Relaxed structures from a DFT study of the reaction Ni(CH2CHCH2)2* → Ni(CH2CHCH2)(CH2CCH2)* + H* on Ni-terminated δ-Ni2Si(100) (axes b < a < c) precovered with 2.9 N(CH3)2 per nm²

They can include metastable forms and reference structures, such as a clean host or a free molecule. Learned potentials proposed many of the starting structures, and made any amorphous part.

A slab (C6H18N3Ni48Si24), relaxed in rev-vdW-DF2 with the first 32 atoms held:
99
Lattice="10.2355 0 0 -0.551 10.2207 0 0 0 25" pbc="T T F"
Ni 0.311 1.679 6
Ni 7.85 4.234 6
Ni 5.154 6.789 6
Ni 2.457 9.344 6
Ni 4.737 0.949 6.646
Ni 2.041 3.504 6.646
Ni 9.58 6.059 6.646
Ni 6.883 8.614 6.646
Si 9.008 0.055 6.872
Si 6.311 2.61 6.872
Si 3.615 5.165 6.872
Si 0.918 7.72 6.872
Si 2.542 1.332 7.232
Si -0.155 3.887 7.232
Si 7.384 6.443 7.232
Si 4.687 8.998 7.232
Ni 8.507 2.226 7.459
Ni 5.81 4.782 7.459
Ni 3.114 7.337 7.459
Ni 0.417 9.892 7.459
Ni 6.777 0.401 8.104
Ni 4.081 2.956 8.104
Ni 1.384 5.511 8.104
Ni 8.923 8.067 8.104
Ni 0.762 2.154 8.508
Ni 8.3 4.709 8.508
Ni 5.604 7.264 8.508
Ni 2.907 9.819 8.508
Ni 9.268 0.329 9.154
Ni 6.571 2.884 9.154
Ni 3.874 5.439 9.154
Ni 1.178 7.994 9.154
Si 4.99 1.225 9.329
Si 2.303 3.771 9.313
Si 7.149 8.873 9.347
Si 9.825 6.339 9.36
Si 8.736 2.462 9.782
Si 6.037 5.018 9.782
Si 3.338 7.581 9.798
Si 0.653 10.136 9.769
Ni 2.789 1.587 9.942
Ni 0.081 4.141 9.884
Ni 4.927 9.243 9.89
Ni 7.605 6.681 9.965
Ni 1.779 5.954 10.524
Ni 9.328 8.492 10.511
Ni 7.175 0.796 10.584
Ni 4.524 3.429 10.592
Ni 7.89 4.308 11.003
Ni 5.207 6.805 11.029
Ni 0.38 1.724 11.061
Ni 2.5 9.406 11.072
Ni 2.041 3.475 11.531
Ni 4.716 0.922 11.561
Ni 9.547 6.045 11.612
Ni 6.842 8.579 11.598
Si 8.938 0.008 12.16
Ni 8.486 2.227 12.151
Si 6.24 2.508 12.152
Si -0.152 3.884 12.184
Si 3.551 5.091 12.189
Ni 3.095 7.303 12.201
Si 4.674 8.982 12.192
Ni 0.372 9.836 12.165
Si 2.481 1.287 12.325
Ni 5.771 4.697 12.311
Si 0.875 7.639 12.346
Si 7.385 6.448 12.376
Ni 1.373 5.458 12.882
Ni 8.924 8.089 12.862
Ni 6.779 0.372 13.048
Ni 4.035 2.915 12.99
N 6.659 5.633 13.874
N 2.849 1.707 14.098
H 8.232 4.231 14.108
H 5.111 7.056 14.152
H 4.254 0.141 14.319
H 1.272 3.111 14.349
H 8.484 1.96 14.748
C 7.524 4.799 14.723
C 5.73 6.37 14.743
N 7.053 0.416 14.862
C 3.519 0.684 14.919
C 1.821 2.361 14.93
H 1.11 1.608 15.318
H 6.9 4.088 15.29
H 5.064 5.655 15.255
H 2.225 10.192 15.324
H 8.091 5.432 15.431
H 5.173 9.093 15.399
C 8.103 1.213 15.459
H 6.295 6.94 15.499
H 8.961 0.58 15.775
H 4.046 1.169 15.757
H 2.305 2.864 15.783
C 5.974 9.706 15.828
H 6.766 9.029 16.213
H 7.735 1.735 16.368
H 6.12 0.025 16.712
